Calculated properties

HSE06 gives wurtzite Zn0.67Mg0.33O with Al on 8.33% of the cation sites and compensating vacancies on 4.17% of the cation sites (stress-free, one quasi-random Zn26Mg16Al4O48 cell) (remark: the same calculation in r2SCAN+rVV10 missed its lab check) an ion-clamped dielectric constant perpendicular to c of 3.20 and a high-frequency dielectric constant parallel to the c axis of 3.26.
HSE06+D3(BJ) predicts that a Mo vacancy near the interface of h-BN on monolayer MoS2 (z = 3.1 Å into the ML MoS2 from interface 2, site with 6 S nearest neighbours) (remark: one site in one model; the carrier is trapped on other atoms nearby) has a net spin polarization N↑ − N↓ in charge state +1 of 1 μB, a minimum sulfur–sulfur separation across the vacancy in the +1 charge state of 2.07 Å and a peak single-atom spin from Hirshfeld population analysis, on Mo, in the +1 charge state of 0.46 μB.
LAK with a full core hole on r2SCAN geometries predicts that an O atom (neighbours Ga at 1.84 Å (which has 4 O), In at 2.02 Å (4 O), In at 2.25 Å (5 O)) in amorphous In-Ga-O with In:Ga = 1:1 (pristine, quenched model 4, 1 eV broadening, energies calibrated against the measured ZnO peak) (remark: such values missed their lab check; a learned potential made the glass) has an oxygen K-edge XAS onset (0.25 Mb cross-section threshold) of 531.31 eV, a centroid energy of the O K-edge absorption spectrum between 528 and 548 eV of 538.61 eV, an O K-edge XANES peak energy (peak 1 of 4) of 532.6 eV, an O K-edge absorption peak energy (2nd of 4 peaks) of 535.9 eV, an O K-edge absorption peak energy (3rd of 4 peaks) of 540.7 eV and an energy of the 4th of 4 peaks in the oxygen K-edge X-ray absorption spectrum of 547.2 eV.
HSE06 predicts that rocksalt SnP in Fm-3m (remark: not checked against measurements) has a ρ₀λ product (constant mean free path approximation) of 9.20 ×10⁻¹⁶ Ω m².
ωB97M-V//ωB97X-D3(BJ) predicts that gaseous As(OH)2 (name: dihydroxoarsenic) has a change in cation energy upon geometry optimization from the neutral structure of -0.37 eV and an energy of the optimised anion relative to the vertically formed anion of -0.57 eV.
r2SCAN-D4//ωB97X-D3(BJ) predicts that the gas-phase dissociative ionization e⁻ + MeOCH2CH2OMe → CH3OCHCH2OCH3⁺ + H + 2 e⁻ (parent molecule: 1,2-dimethoxyethane) has a thermochemical threshold E_th(0 K) of 10.19 eV.
PBEsol gives boron segregated at the Mo(110)∥Si-terminated 3C-SiC(111) coincidence interface (0.84 nm² of interface per solute atom, surface cell ratio 6:5, relative rotation 19.5°, residual SiC strain 2.3% / 0.2%) (remark: not checked against measurements; an idealized interface, with no sites tried inside the SiC) a lowest segregation energy, referenced to an interstitial site in bulk Mo (negative values favour segregation) of -2.11 eV.
PBEsol ΔSCF on r2SCAN+rVV10 geometries gives an O atom (in C5H8O2; bonded to C, and to Si of the surface; accepting an H bond from O) of reacted acetylacetone (enol) (inserted into a surface Ge-Si bond) on Si0.5Ge0.5(100) with all dimers as OH–Si–Ge–H, alternating in orientation along the row (adsorbed at an areal density of 0.82/nm²) (remark: not checked against measurements; one random arrangement of the alloy; other products may be lower) an O 1s binding energy shift relative to O bonded to C in gas-phase acetylacetone of -0.97 eV.